Relaxed structures from a DFT study of the gas-phase oxidative addition Pt(PF3)3 + CH3CH2I → Pt(C2H5)I(PF3)3

They can include metastable forms and fragments. Learned potentials proposed many of the starting structures.

A free molecule (2 C, 9 F, 5 H, 1 I, 3 P and 1 Pt atoms, singlet), relaxed in ωB97X-D3(BJ):
21
pbc="F F F"
Pt -0.424 -0.456 -0.367
C 1.243 0.458 0.567
H 2.009 0.6 -0.209
H 1.647 -0.271 1.285
C 0.957 1.78 1.268
H 0.582 2.549 0.577
H 0.22 1.675 2.078
H 1.884 2.173 1.721
F 0.437 -3.629 -0.627
P 0.821 -2.193 -1.08
F 0.941 -2.455 -2.607
F 2.336 -2.218 -0.71
F -2.065 -2.118 1.919
P -1.506 -0.71 1.581
F -0.738 -0.442 2.913
F -2.785 0.125 1.868
F -1.926 2.189 -1.654
P -0.69 1.257 -1.791
F -0.808 0.931 -3.304
F 0.425 2.345 -1.878
I -2.561 -1.591 -1.548

The reactants' complex (2 C, 9 F, 5 H, 1 I, 3 P and 1 Pt atoms, singlet), relaxed in ωB97X-D3(BJ):
21
pbc="F F F"
Pt -0.489 -0.988 0.265
F -2.487 -3.577 0.196
P -2.088 -2.308 1.019
F -1.901 -3.017 2.401
F -3.534 -1.747 1.259
F 2.598 -0.923 1.332
P 1.112 -0.628 1.731
F 1.114 -1.402 3.09
F 1.344 0.817 2.313
F 1.749 -1.629 -2.033
P 0.212 -1.451 -1.778
F -0.258 -2.767 -2.481
F -0.079 -0.462 -2.961
C 0.981 2.398 -1.054
H 0.579 2.361 -2.078
H 1.409 1.412 -0.817
H 1.797 3.138 -1.027
C -0.082 2.789 -0.049
H -0.539 3.762 -0.272
H 0.29 2.792 0.983
I -1.728 1.431 -0.039
